DFT results

* Cs₂CdPdCl₆ (I4/mmm): DD-r²SCANH with spin-orbit coupling DD-r²SCANH E_g(min. direct) − E_g(fundamental) 0.41 eV
* LiMgAs (F-43m): DD-r²SCANH with spin-orbit coupling DD-r²SCANH E_g(min. direct) − E_g(fundamental) 0.69 eV
* Th(AsO₄)Cl (C2/m): DD-r²SCANH with spin-orbit coupling DD-r²SCANH E_g(min. direct) − E_g(fundamental) 0.00 eV
* BeSn(BO₃)₂ (R3̄): DD-r²SCANH with spin-orbit coupling DD-r²SCANH E_g(min. direct) − E_g(fundamental) 0.00 eV